Relaxed structures from a DFT study of a vacancy of Mo beside O on Se's site in free-standing monolayer 2H-MoSe2

They can include metastable forms and reference structures, such as a clean host or a free molecule. Learned potentials proposed many of the starting structures, and made any amorphous part.

A slab (Mo35OSe71, charge +2), relaxed in r2SCAN+rVV10:
107
Lattice="19.822 0 0 -9.911 17.1663 0 0 0 19" pbc="T T F"
Se -0.002 2.115 7.662
Se -1.675 4.86 7.92
Se 1.673 4.859 7.92
Se -0.001 7.703 7.948
Se 3.225 1.902 7.976
Se 6.575 1.903 8.008
Se 9.91 1.908 8.019
Se 13.246 1.903 8.01
Se 16.597 1.901 7.979
Se 8.257 4.746 8.01
Se 11.564 4.746 8.01
Se 4.955 4.755 7.984
Se 14.865 4.755 7.986
Se 6.606 7.606 8.002
Se 9.91 7.597 8.012
Se 13.214 7.606 8.002
Se -3.317 7.661 7.978
Se 3.316 7.661 7.978
Se -4.966 10.495 8.004
Se -1.659 10.528 7.991
Se 1.657 10.528 7.991
Se 4.964 10.495 8.005
Se 8.258 10.453 8.005
Se 11.562 10.453 8.004
Se -6.608 13.328 7.982
Se 6.606 13.329 7.983
Se 9.911 13.3 7.969
Se -3.319 13.37 8.006
Se -0.001 13.384 8.009
Se 3.317 13.37 8.007
Se -5.007 16.213 8
Se -1.668 16.23 8.015
Se 1.667 16.231 8.016
Se 5.008 16.215 8.002
Se -8.418 16.203 8.097
Se 8.417 16.202 8.1
Mo -1.488 2.928 9.525
Mo 1.485 2.927 9.524
Mo 14.929 2.85 9.649
Mo 4.891 2.85 9.647
Mo -3.312 5.741 9.624
Mo 3.31 5.741 9.624
Mo -0.001 5.784 9.581
Mo -1.654 8.61 9.635
Mo 1.653 8.609 9.635
Mo -6.699 17.144 9.644
Mo 6.698 17.144 9.649
Mo 6.563 0.006 9.666
Mo 9.91 0.006 9.674
Mo 13.257 0.006 9.668
Mo 8.237 2.849 9.673
Mo 11.583 2.849 9.674
Mo 6.597 5.7 9.662
Mo 9.91 5.694 9.673
Mo 13.223 5.7 9.662
Mo 4.96 8.58 9.657
Mo 8.252 8.554 9.667
Mo 11.568 8.554 9.667
Mo 14.86 8.58 9.657
Mo 6.627 11.435 9.665
Mo 9.911 11.417 9.662
Mo 13.193 11.435 9.664
Mo -3.313 11.459 9.66
Mo -0.001 11.468 9.655
Mo 3.312 11.459 9.66
Mo 8.271 14.222 9.653
Mo 11.552 14.223 9.653
Mo -4.995 14.311 9.66
Mo -1.668 14.323 9.667
Mo 1.666 14.323 9.668
Mo 4.994 14.311 9.661
O -0.002 2.218 10.542
Se 3.118 1.924 11.249
Se -1.611 4.784 11.245
Se 1.609 4.783 11.244
Se -8.46 16.236 11.196
Se 8.457 16.234 11.198
Se 6.547 1.91 11.32
Se 9.91 1.908 11.331
Se 13.273 1.91 11.322
Se 16.702 1.925 11.253
Se 4.917 4.753 11.306
Se 8.246 4.751 11.331
Se 11.574 4.751 11.331
Se 14.903 4.754 11.307
Se -3.293 7.634 11.3
Se -0.001 7.65 11.284
Se 3.291 7.634 11.3
Se 6.594 7.604 11.324
Se 9.91 7.602 11.328
Se 13.226 7.605 11.325
Se -4.961 10.489 11.317
Se -1.653 10.505 11.31
Se 1.651 10.505 11.31
Se 4.959 10.489 11.318
Se 8.259 10.457 11.326
Se 11.561 10.456 11.326
Se -6.615 13.341 11.338
Se 6.614 13.342 11.338
Se 9.911 13.306 11.333
Se -3.324 13.366 11.32
Se -0.001 13.371 11.319
Se 3.323 13.366 11.321
Se -5.032 16.222 11.314
Se -1.676 16.228 11.326
Se 1.673 16.227 11.326
Se 5.029 16.221 11.316

A slab (Mo35OSe71, charge +2), relaxed in r2SCAN+rVV10:
107
Lattice="19.822 0 0 -9.911 17.1663 0 0 0 19" pbc="T T F"
Se -0.001 0.31 7.567
Se 8.03 16.05 7.707
Se -8.033 16.05 7.702
Se 9.909 13.278 7.942
Se 6.599 1.927 8.012
Se 9.91 1.918 8.029
Se 13.221 1.927 8.013
Se 8.258 4.776 8.036
Se 11.561 4.776 8.037
Se 6.604 7.625 8.04
Se 9.909 7.621 8.039
Se 13.215 7.624 8.04
Se -4.948 10.47 8.031
Se -1.649 10.472 8.047
Se 1.648 10.472 8.048
Se 4.946 10.471 8.032
Se 8.255 10.461 8.021
Se 11.565 10.46 8.019
Se -6.584 13.31 7.973
Se -3.295 13.34 8.015
Se -0.001 13.341 8.032
Se 3.293 13.34 8.017
Se 6.582 13.311 7.976
Se -4.924 16.226 7.98
Se -1.645 16.216 8.019
Se 1.643 16.216 8.02
Se 4.921 16.226 7.983
Se 3.19 1.959 8.056
Se 16.634 1.957 8.064
Se -1.641 4.757 8.058
Se 1.638 4.758 8.058
Se 4.954 4.773 8.053
Se 14.866 4.772 8.054
Se -3.304 7.623 8.054
Se -0.001 7.6 8.082
Se 3.302 7.625 8.054
Mo -4.964 14.315 9.647
Mo 8.291 14.259 9.593
Mo 11.531 14.261 9.592
Mo 6.599 17.147 9.638
Mo -6.605 17.152 9.631
Mo 6.607 0.02 9.665
Mo 9.909 0.005 9.681
Mo 13.212 0.021 9.667
Mo 4.945 2.849 9.687
Mo 14.873 2.849 9.69
Mo 8.249 2.865 9.687
Mo 11.571 2.865 9.688
Mo -3.297 5.723 9.717
Mo -0.002 5.68 9.748
Mo 3.295 5.724 9.715
Mo 6.61 5.725 9.703
Mo 9.91 5.719 9.7
Mo 13.21 5.725 9.703
Mo -1.661 8.573 9.721
Mo 1.658 8.573 9.722
Mo 4.958 8.576 9.706
Mo 8.258 8.577 9.697
Mo 11.562 8.577 9.696
Mo 14.861 8.575 9.705
Mo -3.308 11.442 9.69
Mo -0.001 11.438 9.701
Mo 3.306 11.442 9.692
Mo 6.61 11.436 9.673
Mo 9.911 11.438 9.665
Mo 13.21 11.434 9.67
Mo -1.657 14.308 9.68
Mo 1.654 14.308 9.681
Mo 4.961 14.316 9.651
Mo 1.598 2.947 9.76
Mo -1.594 2.951 9.766
O 0 2.11 10.29
Se -8.427 16.328 10.988
Se 8.415 16.328 11
Se 3.24 1.897 11.333
Se 6.598 1.905 11.347
Se 9.909 1.909 11.342
Se 13.22 1.906 11.349
Se 16.58 1.9 11.335
Se -4.968 10.501 11.349
Se 8.261 10.499 11.34
Se 11.56 10.498 11.34
Se -6.641 13.377 11.294
Se -3.324 13.365 11.328
Se -0.002 13.362 11.344
Se 3.32 13.365 11.33
Se 6.639 13.379 11.297
Se 9.91 13.376 11.304
Se -4.971 16.221 11.306
Se -1.662 16.221 11.335
Se 1.657 16.221 11.335
Se 4.964 16.221 11.311
Se -1.672 4.765 11.433
Se 1.67 4.762 11.429
Se 4.964 4.753 11.353
Se 8.26 4.763 11.358
Se 11.559 4.763 11.358
Se 14.854 4.753 11.354
Se -3.32 7.633 11.38
Se -0.001 7.627 11.383
Se 3.317 7.632 11.38
Se 6.614 7.629 11.366
Se 9.91 7.628 11.359
Se 13.206 7.629 11.366
Se -1.66 10.498 11.363
Se 1.657 10.498 11.363
Se 4.966 10.501 11.351

A slab (Mo35OSe71, charge +2, net moment 2 μB), relaxed in r2SCAN+rVV10:
107
Lattice="19.822 0 0 -9.911 17.1663 0 0 0 19" pbc="T T F"
Se 0 2.215 7.629
Se -1.676 4.865 7.921
Se 1.673 4.868 7.921
Se 3.22 1.9 7.996
Se 6.567 1.901 8.044
Se 13.253 1.9 8.044
Se 16.601 1.899 7.999
Se 8.255 4.74 8.046
Se 11.564 4.741 8.045
Se 4.952 4.753 8.017
Se 14.867 4.753 8.016
Se 6.605 7.605 8.034
Se 9.909 7.592 8.042
Se 13.214 7.604 8.033
Se -3.319 7.665 8
Se -0.001 7.712 7.975
Se 3.317 7.665 8.001
Se 8.254 10.443 8.036
Se 11.564 10.443 8.035
Se -4.968 10.5 8.031
Se -1.661 10.538 8.02
Se 1.658 10.538 8.02
Se 4.966 10.5 8.032
Se -6.628 13.338 8.019
Se 6.625 13.337 8.019
Se 9.91 13.267 8.005
Se -3.328 13.379 8.04
Se -0.001 13.393 8.039
Se 3.326 13.379 8.04
Se -5.037 16.217 8.037
Se 5.036 16.218 8.036
Se 9.91 1.905 8.053
Se -8.476 16.217 8.114
Se -1.678 16.235 8.055
Se 1.675 16.235 8.055
Se 8.475 16.215 8.114
Mo -1.501 2.948 9.538
Mo 1.5 2.946 9.534
Mo -3.305 5.746 9.648
Mo 3.302 5.745 9.648
Mo -0.003 5.771 9.588
Mo 6.543 0.008 9.703
Mo 9.909 0.011 9.71
Mo 13.277 0.007 9.703
Mo 4.876 2.847 9.676
Mo 8.233 2.842 9.709
Mo 11.586 2.843 9.708
Mo 14.942 2.848 9.676
Mo 6.591 5.698 9.694
Mo 9.909 5.692 9.705
Mo 13.229 5.697 9.693
Mo 8.254 8.545 9.7
Mo 11.566 8.546 9.699
Mo -1.659 8.613 9.659
Mo 1.657 8.614 9.66
Mo 4.954 8.583 9.684
Mo 14.864 8.583 9.682
Mo 6.623 11.432 9.696
Mo 9.91 11.393 9.694
Mo 13.196 11.43 9.694
Mo -3.319 11.464 9.689
Mo -0.001 11.476 9.685
Mo 3.317 11.463 9.689
Mo 8.303 14.226 9.687
Mo 11.518 14.226 9.69
Mo -5.008 14.315 9.693
Mo -1.671 14.324 9.701
Mo 1.668 14.325 9.701
Mo 5.006 14.316 9.693
Mo -6.747 17.145 9.67
Mo 6.743 17.145 9.673
O -0.003 2.186 10.491
Se -8.512 16.241 11.237
Se 8.508 16.243 11.237
Se 3.091 1.922 11.276
Se 16.727 1.923 11.277
Se -1.607 4.785 11.266
Se 1.603 4.783 11.264
Se 4.907 4.755 11.334
Se 14.912 4.756 11.333
Se -3.293 7.633 11.328
Se -0.001 7.65 11.294
Se 3.289 7.632 11.329
Se -4.961 10.49 11.348
Se -1.656 10.509 11.336
Se 1.653 10.51 11.336
Se 4.958 10.49 11.349
Se -5.068 16.229 11.342
Se 5.064 16.228 11.343
Se 6.531 1.909 11.353
Se 9.91 1.908 11.369
Se 13.288 1.909 11.353
Se 8.241 4.748 11.363
Se 11.578 4.748 11.362
Se 6.589 7.604 11.353
Se 9.91 7.598 11.363
Se 13.23 7.604 11.352
Se 8.253 10.447 11.358
Se 11.566 10.447 11.358
Se -6.633 13.342 11.364
Se 6.631 13.344 11.365
Se 9.91 13.274 11.371
Se -3.334 13.37 11.351
Se -0.001 13.376 11.354
Se 3.332 13.371 11.35
Se -1.685 16.23 11.356
Se 1.682 16.231 11.357

A slab (Mo35OSe71, charge +2, net moment 4 μB), relaxed in r2SCAN+rVV10:
107
Lattice="19.822 0 0 -9.911 17.1663 0 0 0 19" pbc="T T F"
Se 0.036 2.184 7.628
Se -1.665 4.829 7.93
Se 1.68 4.85 7.918
Se 3.279 1.919 7.968
Se 6.596 1.908 8.034
Se 9.921 1.904 8.045
Se 13.256 1.9 8.042
Se 16.621 1.883 8.025
Se 11.575 4.745 8.036
Se 14.873 4.741 8.004
Se 4.967 4.764 8.003
Se 8.264 4.752 8.035
Se 6.614 7.613 8.025
Se 9.914 7.598 8.032
Se 13.215 7.608 8.022
Se -3.311 7.655 7.991
Se 0 7.692 7.964
Se 3.315 7.659 7.994
Se -4.967 10.496 8.015
Se -1.661 10.528 8.004
Se 1.656 10.525 8.007
Se 4.958 10.489 8.022
Se 8.252 10.459 8.023
Se 11.566 10.461 8.02
Se 6.593 13.326 7.993
Se 9.906 13.298 8.006
Se -6.619 13.351 7.987
Se -3.318 13.376 8.025
Se -0.003 13.379 8.026
Se 3.307 13.367 8.031
Se -5.007 16.217 8.005
Se -1.666 16.234 8.034
Se 1.669 16.229 8.041
Se 4.99 16.196 8.021
Se 8.392 16.205 8.128
Se -8.451 16.257 8.119
Mo 1.562 2.921 9.522
Mo 3.244 0.028 9.644
Mo -1.453 2.932 9.573
Mo -3.311 5.738 9.639
Mo 3.313 5.743 9.64
Mo 0.005 5.762 9.588
Mo -1.65 8.606 9.648
Mo 6.563 -0.001 9.685
Mo 9.912 0 9.7
Mo 11.589 2.85 9.701
Mo 4.906 2.863 9.664
Mo 8.254 2.856 9.699
Mo 14.944 2.85 9.675
Mo 6.598 5.705 9.685
Mo 9.919 5.696 9.696
Mo 13.241 5.698 9.684
Mo -4.953 8.58 9.669
Mo 1.649 8.604 9.65
Mo 4.956 8.576 9.675
Mo 8.261 8.562 9.688
Mo 11.568 8.56 9.685
Mo 6.61 11.434 9.684
Mo 9.908 11.403 9.679
Mo -3.319 11.457 9.672
Mo -0.003 11.461 9.672
Mo 3.308 11.452 9.68
Mo 13.204 11.452 9.675
Mo 8.236 14.212 9.675
Mo 11.555 14.236 9.666
Mo -5.003 14.317 9.672
Mo -1.662 14.328 9.685
Mo 1.654 14.321 9.691
Mo 4.983 14.297 9.687
Mo 6.662 17.106 9.677
Mo 3.347 17.162 9.698
O -0.008 2.115 10.463
Se 8.433 16.223 11.201
Se -8.492 16.279 11.156
Se 3.142 1.928 11.273
Se 6.557 1.909 11.337
Se 13.286 1.908 11.346
Se 16.725 1.903 11.277
Se -1.605 4.782 11.263
Se 1.617 4.761 11.255
Se 4.921 4.762 11.329
Se 14.916 4.754 11.333
Se -3.287 7.632 11.316
Se 0 7.64 11.291
Se 3.288 7.628 11.32
Se 6.6 7.614 11.343
Se 9.917 7.607 11.35
Se 13.231 7.614 11.338
Se -4.962 10.491 11.33
Se -1.66 10.503 11.324
Se 1.649 10.498 11.328
Se 4.952 10.48 11.339
Se 8.255 10.465 11.346
Se 11.571 10.469 11.34
Se 9.913 13.308 11.34
Se -3.329 13.37 11.329
Se -0.009 13.362 11.341
Se 3.309 13.356 11.343
Se -5.045 16.227 11.328
Se -1.681 16.227 11.349
Se 9.918 1.904 11.358
Se 8.25 4.758 11.355
Se 11.588 4.756 11.355
Se 6.604 13.328 11.372
Se -6.624 13.357 11.353
Se 1.671 16.222 11.355
Se 5.01 16.199 11.356

A slab (Mo35OSe71, net moment 2 μB), relaxed in r2SCAN+rVV10:
107
Lattice="19.822 0 0 -9.911 17.1663 0 0 0 19" pbc="T T F"
Se -0.004 2.123 7.67
Se -1.678 4.855 7.924
Se 1.675 4.854 7.923
Se 3.222 1.894 7.98
Se 6.575 1.905 8.009
Se 9.91 1.908 8.02
Se 13.245 1.905 8.01
Se 16.596 1.893 7.983
Se 4.952 4.755 7.989
Se 8.256 4.752 8.015
Se 11.565 4.752 8.016
Se 14.868 4.755 7.991
Se 6.607 7.614 8.01
Se 9.91 7.606 8.016
Se 13.214 7.614 8.01
Se -3.316 7.659 7.982
Se -0.001 7.697 7.951
Se 3.313 7.659 7.981
Se -4.96 10.493 8.003
Se -1.658 10.523 7.993
Se 1.656 10.523 7.993
Se 4.959 10.493 8.003
Se 8.256 10.463 8.01
Se 11.565 10.463 8.01
Se -6.612 13.333 7.995
Se 6.61 13.335 7.998
Se 9.909 13.307 7.986
Se -3.312 13.364 8.005
Se 0 13.376 8.005
Se 3.311 13.365 8.006
Se -8.355 16.197 8.03
Se -4.988 16.208 7.999
Se -1.663 16.226 8.013
Se 1.662 16.225 8.014
Se 4.988 16.208 8.003
Se 8.357 16.199 8.038
Mo -1.493 2.927 9.524
Mo 1.487 2.926 9.524
Mo 4.89 2.851 9.645
Mo 14.929 2.85 9.648
Mo -3.31 5.744 9.629
Mo 3.308 5.743 9.628
Mo -0.001 5.779 9.581
Mo -1.653 8.606 9.637
Mo 1.651 8.606 9.636
Mo 11.543 14.261 9.65
Mo -6.687 17.123 9.641
Mo 6.686 17.123 9.647
Mo 6.576 0.004 9.663
Mo 9.91 0.004 9.671
Mo 13.243 0.004 9.664
Mo 8.239 2.85 9.673
Mo 11.581 2.851 9.673
Mo 6.594 5.703 9.663
Mo 9.91 5.703 9.675
Mo 13.227 5.704 9.664
Mo -4.955 8.585 9.659
Mo 4.953 8.584 9.659
Mo 8.256 8.561 9.67
Mo 11.564 8.561 9.671
Mo 6.609 11.431 9.665
Mo 9.91 11.415 9.665
Mo 13.211 11.431 9.665
Mo -3.311 11.455 9.659
Mo -0.001 11.464 9.655
Mo 3.309 11.455 9.66
Mo -4.976 14.306 9.658
Mo -1.66 14.316 9.664
Mo 1.659 14.316 9.665
Mo 4.974 14.305 9.661
Mo 8.278 14.261 9.654
O -0.003 2.231 10.545
Se 3.114 1.912 11.242
Se 16.705 1.915 11.245
Se -1.613 4.781 11.245
Se 1.612 4.781 11.245
Se -8.378 16.238 11.242
Se 6.545 1.908 11.315
Se 9.91 1.907 11.327
Se 13.273 1.909 11.317
Se 4.916 4.751 11.305
Se 8.245 4.754 11.328
Se 11.575 4.754 11.328
Se 14.904 4.752 11.306
Se -3.291 7.634 11.302
Se -0.001 7.643 11.282
Se 3.289 7.633 11.302
Se 6.594 7.611 11.321
Se 9.91 7.609 11.33
Se 13.226 7.612 11.322
Se -4.954 10.489 11.321
Se -1.652 10.501 11.308
Se 1.65 10.501 11.308
Se 4.952 10.488 11.321
Se 8.255 10.469 11.326
Se 11.566 10.469 11.326
Se -6.618 13.348 11.321
Se 6.616 13.346 11.324
Se 9.912 13.322 11.323
Se -3.317 13.362 11.318
Se -0.001 13.365 11.318
Se 3.314 13.361 11.319
Se -5.009 16.218 11.307
Se -1.671 16.223 11.321
Se 1.668 16.223 11.321
Se 5.005 16.218 11.31
Se 8.373 16.236 11.251

A slab (Mo35OSe71, net moment 4 μB), relaxed in r2SCAN+rVV10:
107
Lattice="19.822 0 0 -9.911 17.1663 0 0 0 19" pbc="T T F"
Se 0.02 2.014 7.683
Se -1.665 4.8 7.908
Se 1.674 4.813 7.903
Se 0 7.667 7.93
Se 3.278 1.913 7.955
Se 6.599 1.913 7.995
Se 9.916 1.912 8.004
Se 13.237 1.908 8.001
Se 16.584 1.89 7.987
Se 4.966 4.767 7.968
Se 8.264 4.761 7.997
Se 11.565 4.758 7.999
Se 14.864 4.753 7.969
Se -3.311 7.638 7.958
Se 3.312 7.643 7.957
Se 6.612 7.623 7.986
Se 9.912 7.619 7.994
Se 13.212 7.618 7.984
Se -4.957 10.489 7.975
Se -1.655 10.507 7.966
Se 1.651 10.506 7.968
Se 4.952 10.486 7.979
Se 8.258 10.482 7.988
Se 11.56 10.482 7.986
Se -6.594 13.346 7.96
Se 6.579 13.335 7.965
Se -3.3 13.358 7.982
Se -0.002 13.365 7.982
Se 3.293 13.354 7.987
Se 9.908 13.353 7.988
Se -8.275 16.226 8.021
Se -4.938 16.208 7.962
Se -1.649 16.224 7.993
Se 1.649 16.222 7.999
Se 4.927 16.198 7.974
Se 8.25 16.204 8.041
Mo -1.473 2.898 9.543
Mo 1.535 2.897 9.519
Mo 3.327 0 9.609
Mo 6.6 0.001 9.645
Mo 4.918 2.87 9.629
Mo 14.917 2.862 9.637
Mo 0.002 5.747 9.563
Mo 3.309 5.73 9.606
Mo 6.603 5.716 9.644
Mo 13.228 5.711 9.644
Mo 16.516 5.721 9.605
Mo -4.952 8.58 9.63
Mo -1.65 8.588 9.61
Mo 1.649 8.588 9.611
Mo 4.951 8.579 9.633
Mo 8.258 8.577 9.647
Mo 11.567 8.576 9.645
Mo -6.604 11.442 9.635
Mo -3.305 11.444 9.632
Mo 3.299 11.441 9.637
Mo 6.597 11.434 9.641
Mo 9.909 11.44 9.643
Mo -0.003 11.45 9.63
Mo 8.214 14.249 9.644
Mo -8.23 14.267 9.634
Mo -4.961 14.309 9.633
Mo -1.653 14.312 9.644
Mo 1.646 14.308 9.648
Mo 4.949 14.301 9.644
Mo 6.579 17.121 9.632
Mo 9.909 0.006 9.658
Mo 13.22 0 9.655
Mo 8.253 2.859 9.658
Mo 11.578 2.856 9.66
Mo 9.914 5.716 9.655
O -0.001 2.142 10.495
Se -8.343 16.264 11.142
Se 3.171 1.916 11.236
Se 16.677 1.906 11.241
Se -1.609 4.762 11.236
Se 1.618 4.756 11.231
Se 8.31 16.23 11.168
Se 6.568 1.914 11.298
Se 9.913 1.911 11.316
Se 13.262 1.914 11.305
Se 4.928 4.767 11.288
Se 8.252 4.767 11.31
Se 11.576 4.767 11.31
Se 14.901 4.761 11.292
Se -3.289 7.62 11.273
Se 0 7.624 11.256
Se 3.288 7.622 11.277
Se 6.598 7.624 11.298
Se 9.914 7.627 11.306
Se 13.227 7.623 11.297
Se -4.952 10.485 11.291
Se -1.652 10.485 11.282
Se 1.644 10.483 11.284
Se 4.945 10.479 11.296
Se 8.255 10.486 11.3
Se 11.568 10.488 11.297
Se -6.594 13.347 11.304
Se -0.006 13.349 11.299
Se 3.295 13.344 11.3
Se 6.58 13.329 11.317
Se -3.308 13.351 11.292
Se 9.915 13.362 11.296
Se -4.974 16.215 11.297
Se -1.661 16.216 11.307
Se 1.651 16.214 11.311
Se 4.952 16.2 11.316

A slab (Mo35OSe71, net moment 6 μB), relaxed in r2SCAN+rVV10:
107
Lattice="19.822 0 0 -9.911 17.1663 0 0 0 19" pbc="T T F"
Se 0.01 1.922 7.703
Se 3.277 1.911 7.925
Se -1.657 4.777 7.935
Se 1.663 4.798 7.891
Se 4.959 4.767 7.944
Se -3.306 7.645 7.938
Se 3.308 7.637 7.942
Se 0.003 7.658 7.922
Se -4.954 10.488 7.949
Se -1.65 10.502 7.943
Se 1.654 10.502 7.944
Se -6.586 13.345 7.921
Se 6.582 13.345 7.934
Se -4.926 16.199 7.919
Se 4.931 16.196 7.937
Se 6.601 1.908 7.961
Se 9.912 1.911 7.973
Se 13.217 1.898 7.967
Se 16.565 1.903 7.977
Se 8.259 4.764 7.965
Se 11.564 4.764 7.971
Se 14.87 4.755 7.963
Se 6.609 7.626 7.957
Se 9.909 7.624 7.965
Se 13.211 7.623 7.957
Se 4.953 10.488 7.952
Se 8.256 10.488 7.959
Se 11.56 10.488 7.955
Se -3.295 13.352 7.952
Se 0.002 13.358 7.953
Se 3.296 13.352 7.959
Se 9.907 13.361 7.961
Se -8.268 16.228 7.992
Se -1.645 16.217 7.959
Se 1.649 16.216 7.968
Se 8.273 16.228 8.021
Mo 1.556 2.888 9.506
Mo 9.909 0.001 9.626
Mo -1.485 2.85 9.574
Mo 14.866 2.847 9.62
Mo 4.928 2.865 9.598
Mo 8.251 2.86 9.624
Mo 11.571 2.86 9.629
Mo 0.01 5.745 9.566
Mo 3.295 5.721 9.588
Mo 6.6 5.719 9.615
Mo 9.909 5.718 9.625
Mo 13.224 5.719 9.621
Mo -3.298 5.752 9.601
Mo -4.955 8.58 9.607
Mo -1.649 8.59 9.594
Mo 1.652 8.592 9.594
Mo 4.952 8.58 9.608
Mo 8.255 8.582 9.617
Mo 11.566 8.583 9.616
Mo -6.601 11.445 9.605
Mo -3.3 11.443 9.605
Mo 0.001 11.447 9.606
Mo 3.301 11.441 9.611
Mo 6.597 11.442 9.612
Mo 9.91 11.443 9.613
Mo -8.212 14.26 9.601
Mo -4.955 14.307 9.601
Mo -1.647 14.308 9.613
Mo 1.647 14.304 9.618
Mo 4.949 14.304 9.616
Mo 8.211 14.254 9.614
Mo 6.554 17.136 9.602
Mo -6.559 17.152 9.572
Mo -3.306 17.16 9.612
Mo 3.308 17.158 9.626
O 0.009 2.136 10.487
Se -8.352 16.273 11.086
Se 8.348 16.257 11.113
Se 3.19 1.907 11.2
Se 16.622 1.906 11.218
Se 1.621 4.748 11.228
Se -1.618 4.779 11.225
Se 0.006 7.635 11.246
Se 6.573 1.907 11.265
Se 9.906 1.909 11.282
Se 13.227 1.899 11.286
Se 4.931 4.761 11.259
Se 8.248 4.768 11.279
Se 11.567 4.77 11.281
Se 14.889 4.764 11.267
Se -3.294 7.645 11.263
Se 3.292 7.622 11.254
Se 6.599 7.627 11.271
Se 9.91 7.632 11.275
Se 13.219 7.632 11.273
Se -4.953 10.491 11.263
Se -1.649 10.491 11.261
Se 1.649 10.488 11.263
Se 4.949 10.483 11.269
Se 8.255 10.493 11.27
Se 11.567 10.496 11.268
Se -6.586 13.349 11.278
Se -0.003 13.348 11.272
Se 3.297 13.344 11.272
Se 6.583 13.34 11.289
Se -3.304 13.351 11.262
Se 9.916 13.371 11.26
Se -4.966 16.208 11.272
Se -1.659 16.212 11.276
Se 1.65 16.209 11.281
Se 4.953 16.196 11.297

A slab (Mo35OSe71), relaxed in r2SCAN+rVV10:
107
Lattice="19.822 0 0 -9.911 17.1663 0 0 0 19" pbc="T T F"
Se -0.003 2.229 7.613
Se -1.682 4.899 7.921
Se 1.679 4.898 7.921
Se 3.197 1.895 7.977
Se 6.555 1.896 8.03
Se 9.909 1.9 8.041
Se 13.264 1.896 8.03
Se 16.623 1.892 7.981
Se 8.25 4.737 8.036
Se 11.569 4.737 8.036
Se 4.942 4.753 8.005
Se 14.877 4.752 8.005
Se 6.6 7.602 8.033
Se 9.909 7.584 8.039
Se 13.219 7.602 8.031
Se -3.316 7.678 7.999
Se -0.001 7.733 7.964
Se 3.315 7.679 8
Se 8.25 10.433 8.039
Se 11.568 10.432 8.036
Se -4.968 10.501 8.027
Se -1.663 10.548 8.017
Se 1.662 10.548 8.019
Se 4.967 10.502 8.03
Se 9.91 13.226 7.992
Se -6.651 13.336 8.021
Se 6.648 13.336 8.026
Se -3.336 13.381 8.035
Se -0.001 13.395 8.033
Se 3.335 13.381 8.037
Se -5.065 16.212 8.028
Se -1.686 16.234 8.042
Se 1.684 16.233 8.043
Se 5.067 16.212 8.031
Se -8.536 16.21 8.11
Se 8.547 16.205 8.126
Mo -1.486 2.961 9.503
Mo 1.483 2.959 9.503
Mo -3.308 5.76 9.642
Mo -0.001 5.81 9.583
Mo 3.305 5.759 9.642
Mo -6.788 17.135 9.649
Mo 6.527 0.003 9.684
Mo 9.91 0.004 9.693
Mo 13.292 0.003 9.685
Mo 4.864 2.844 9.657
Mo 8.229 2.837 9.692
Mo 11.59 2.837 9.692
Mo 14.954 2.845 9.657
Mo 6.585 5.689 9.683
Mo 9.909 5.681 9.696
Mo 13.234 5.69 9.682
Mo 8.252 8.533 9.696
Mo 11.567 8.533 9.695
Mo -4.956 8.589 9.68
Mo -1.655 8.627 9.655
Mo 1.652 8.627 9.656
Mo 4.954 8.589 9.683
Mo 6.619 11.428 9.695
Mo 9.91 11.368 9.696
Mo 13.201 11.427 9.69
Mo -3.323 11.468 9.684
Mo -0.001 11.483 9.679
Mo 3.321 11.468 9.686
Mo 8.352 14.202 9.685
Mo 11.47 14.201 9.684
Mo -5.018 14.312 9.684
Mo -1.674 14.327 9.689
Mo 1.672 14.327 9.691
Mo 5.016 14.313 9.688
Mo 6.785 17.136 9.658
O -0.002 2.232 10.505
Se 3.066 1.92 11.243
Se 16.751 1.924 11.246
Se -1.606 4.797 11.245
Se 1.603 4.795 11.244
Se -8.559 16.234 11.215
Se 8.544 16.245 11.231
Se 6.519 1.904 11.331
Se 9.909 1.901 11.347
Se 13.299 1.905 11.331
Se 4.9 4.743 11.319
Se 8.237 4.738 11.347
Se 11.582 4.738 11.347
Se 14.918 4.745 11.319
Se -3.289 7.644 11.321
Se 3.286 7.644 11.322
Se 6.585 7.594 11.344
Se 13.235 7.595 11.343
Se -0.001 7.663 11.297
Se -4.96 10.492 11.345
Se -1.656 10.52 11.329
Se 1.653 10.52 11.33
Se 4.957 10.492 11.348
Se -3.34 13.379 11.339
Se -0.002 13.384 11.341
Se 3.337 13.379 11.341
Se -5.096 16.232 11.318
Se -1.695 16.235 11.337
Se 1.691 16.235 11.338
Se 5.089 16.233 11.323
Se 9.91 7.583 11.354
Se 8.248 10.433 11.354
Se 11.574 10.433 11.352
Se 9.911 13.236 11.387
Se -6.649 13.343 11.352
Se 6.649 13.346 11.356
